{"formula": "W3PN2", "sg": "R32", "xc": "vdW-DF3-opt2", "remark": "doubtful: it includes the strain energy of another functional's geometry", "E_mix (ref. WN and WP, both P-6m2) [meV per atom]": 255.5}